Task: estimate the r²SCAN result for the (011) face of Na3SbO4 [No. 13] (O termination above 2 Na).
Answer: computed surface bandgap Eg 3.07 eV

Q: What does r²SCAN give for the (100) face of KBi2CuS4 [No. 36] (half a layer of KBi2CuS4 termination above KBi2CuS4)?
A: The vertical relaxation of surface copper (negative towards the centre of the slab) is -0.62 Å, the vertical relaxation of surface bismuth (negative towards the centre of the slab) is -0.22 Å and the vertical relaxation of surface potassium (negative towards the centre of the slab) is -0.11 Å.

Task: estimate the r²SCAN result for a substitutionally disordered alloy of Y0.375Gd0.625TaO4 [No. 15].
Answer: mean atomic volume 12.5 Å³ per atom

Q: What does r²SCAN with HSE06 band edges give for Al on Be's site in La3BeAlS7 [P63] (in the growth that favours it most)?
A: The defect formation energy at the valence band maximum (q = +1) is -2.47 eV and the defect formation energy at the valence band maximum (q = 0) is 0.49 eV.

Q: What does HSE06 give for the B_C-H_i complex in 4H-SiC?
A: The complex binding energy for B_C⁻ + H_i⁺ → (B_C–H_i)⁰ (energy cost of separating the pair) is 1.67 eV and the complex binding energy for B_C⁻ + H_i⁻ → (B_C–H_i)²⁻ (energy cost of separating the pair) is -0.53 eV.

Q: What does r²SCAN give for the (01-12) face of NiFe5O8 [No. 166] (half a layer of Fe termination above Fe2O4)?
A: The electron work function is 4.33 eV.

Q: What does r²SCAN+rVV10 give for the (110) surface of PbSe [Pm-3m] (ending in PbSe over PbSe)?
A: The electron work function is 4.57 eV.

Task: estimate the HSE06 result for N on S's site in CaHfS3 [Pnma] (site 4c at 0.47 0.25 0.62).
Answer: transition level ε(3+/−) measured from the VBM 0.47 eV and transition level ε(3+/−) measured down from the CBM 1.87 eV

Q: What does HSE06 give for Si on Hf's site next to Sr on Hf's site in monoclinic HfO2 [P21/c] (remark: the host may rearrange around Si_Hf–Sr_Hf(+1); a lower state of Si_Hf–Sr_Hf(+1) may be missing; the host may rearrange around Si_Hf–Sr_Hf(0))?
A: The transition level ε(+/0) measured from the VBM is 0.51 eV and the transition level ε(+/0) measured down from the CBM is 5.18 eV.

Q: What does HSE06 give for C on Ga's site next to Li on Ga's site in wurtzite GaN [P63mc] (remark: the host may rearrange around C_Ga–Li_Ga(+2))?
A: The transition level ε(2+/+) measured from the VBM is 0.24 eV and the transition level ε(2+/+) measured down from the CBM is 2.96 eV.

Task: estimate the r²SCAN with HSE06 band edges result for N on O's site in Dy2OS2 [Pnma] (in the growth that favours it most).
Answer: formation energy with the Fermi level at midgap 1.04 eV

Task: estimate the r²SCAN result for the (010) face of orthorhombic perovskite LaYO3 (half a layer of LaO termination above O).
Answer: E_surf 1.59 J m⁻²

Q: What does r²SCAN+rVV10 with HSE06 band edges give for Sr_Au in BaLaAuSeS2 [No. 63] (optimal growth conditions for forming the defect)?
A: The defect formation energy at the valence band maximum (q = +1) is 2.29 eV and the defect formation energy at the valence band maximum (q = -1) is 6.22 eV.

Q: What does r²SCAN give for a substitutionally disordered alloy of Y0.125Gd0.875NbO4 [No. 15]?
A: The E_mix is 0.3 meV per atom, the interaction parameter of mixing Ω_mix is 0.017 eV per shared site, the density is 6.69 g/cm^3 and the volume in excess of the Vegard's law prediction is 0.0 %.

Task: estimate the r²SCAN result for the (011) face of Y7Pd2Se2 [No. 44] (Y termination above Y and Se).
Answer: averaged surface energy E_surf 0.81 J m⁻² and mean direction-averaged surface stress (tensile positive) 1.2 N/m

Q: What does HSE06 give for the (102) face of Zn3BeTe4 [No. 121] (Te termination above Zn3BeTe2, from the bulk band edges)?
A: The E_vac − E_CBM is 2.85 eV.